First-principles data

1. InSb3Se6 (010) (P21/m), film thickness 8.2 Å: HSEsol CBM depth below vacuum 3.98 eV
2. CrMnIrSi (F-43m), Sn substituting for Si (Sn_Si), 1-in-8 replacement: r2SCAN+rVV10 energy of substitution 0.68 eV
3. ZrRh5Al4 (P4/mmm): r2SCAN+SOC ΔH_f -1.09 eV/atom
4. Zr3Mn3Ge2Si (P-62m): DFT-LDA magnetic moment 0.78 μB per atom
5. Y5Ir3 (P63/mcm), Hf substituting for Y (Hf_Y) (14-fold site), 1-in-20 replacement: r2SCAN+rVV10 DOS near E_F (about ±0.4 eV) 0.694 states/eV per atom
6. Ca2ScO3 (Immm), (001) surface, 9.9 Å film: DFT (PBEsol) workfunction 3.27 eV
7. MoFe2Pt3 (P4/mmm): PET-OMat-S (machine-learned potential) atomic volume 14.5 A^3/atom
8. Hf2Ge (I4/mcm): vdW-DF3-opt2 DOS near E_F (about ±0.4 eV) 0.454 states/eV per atom
9. Ca4IrO6 (R-3c), Ag substituting for Ca (Ag_Ca) (8-fold site), 1-in-16 replacement: PET-OMat-S (machine-learned potential) energy of substitution 5.90 eV
10. IrRh (110) (Pmmn), film thickness 8.8 Å: DFT (PBEsol) γ_surf 2.59 J/m²
11. Zr5NbC6 (010) (C2/m), film thickness 9.8 Å: r2SCAN meta-GGA workfunction 2.95 eV
12. MnFe7 (100) (I4/mmm), film thickness 9.9 Å: MACE-MPA-0 (machine-learned potential) γ_surf 2.48 J/m²